Simulation summary

tetragonal In3ScTe4 (I-42m), (100) surface, 8.3 Å film / DFT-PBEsol / ionization potential: 5.04 eV
Ta5NbN6 (Pm), neutral C interstitial, 24-atom cell / DFT-r2SCAN / density of states within about 0.4 eV of the Fermi level: 0.147 states/eV per atom
tetragonal NaC (I41/acd), (110) surface, 12.0 Å film / HSE06@PBE / calculated smallest direct gap: 4.427 eV
hexagonal Al3Ir (P63/mmc), Zn-for-Al substitution (Zn_Al) (3-fold site), 16.7% Zn / DFT-PBE / density of states within about 0.4 eV of the Fermi level: 0.168 states/eV per atom
tetragonal Pt2Mn5Re (P4/mmm), neutral Pt vacancy defect (v_Pt) (next to 12 Mn), 32-atom cell / DFT-PBE / mean outward shift of the defect site's first shell of neighbours: -0.020 Å / largest shift of a host atom: 0.059 Å
orthorhombic WGeSi (Cmcm), (010) surface, 16.1 Å film / MACE-MPA-0 (machine-learned potential) / surface energy: 1.67 J/m2
hexagonal MnRbBr3 (P63/mmc), (10-10) surface, 13.2 Å film / DFT-PBE / largest spin moment on one atom: 4.306 μB
rhombohedral Ni2PtCo2 (R3m), (11-20) surface, 5.1 Å film / DFT-PBE / density of states within about 0.2 eV of the Fermi level: 1.333 states/eV per atom / spin polarisation near the Fermi level: -79.51 % / largest spin moment on one atom: 1.953 μB
GaBP2 (P3m1), (11-20) surface, 3.5 Å film / DFT-PBEsol / mean distance to the nearest neighbour: 1.972 Å / distance between the film's outermost nuclei: 2.446 Å / shortest distance between two atoms: 1.862 Å
rhombohedral CoPtOSe (R3m) / DFT-PBE (remark: doubtful) / density of states within about 0.2 eV of the Fermi level: 0.468 states/eV per atom
trigonal ordered CdS0.75Se0.25 (P3m1), (11-20) surface, 4.2 Å film / DFT-PBE / surface energy: 0.24 J/m2
Ga7AsP3Sb3 (R3) / PET-OMAD-S (machine-learned potential) / shear modulus (Hill average): 36.11 GPa / Young's modulus (Hill average): 90.71 GPa / elastic constant C11: 117.0 GPa / elastic constant C12: 37.65 GPa / elastic constant C13: 30.61 GPa / elastic constant C33: 126.3 GPa
orthorhombic WC (Cmcm) / DFT-PBE (remark: doubtful: it includes the strain energy of another functional's geometry) / formation energy: 0.35 eV/atom [measured: WC (α, P-6m2): formation enthalpy = -9.67 kcal/mol (298.15 K)]
cubic ordered Si0.875Ge0.125 (P-43m), neutral Ge vacancy defect (v_Ge), 32-atom cell / rSCAN (remark: doubtful: the moment doesn't fit the electron count, so bands are partly filled on this k-mesh) / net spin moment of the cell: 0.971 μB / largest spin moment on one atom: 0.067 μB
cubic NiTiSi (F-43m), (110) surface, 3.9 Å film / DFT-PBEsol / mean distance to the nearest neighbour: 2.261 Å / distance between the film's outermost nuclei: 1.902 Å / shortest distance between two atoms: 2.215 Å
monoclinic ZnMgSi2O6 (Cm) / DFT-PBEsol (remark: doubtful) / hole mass (harmonic mean over directions): 2.056 m_e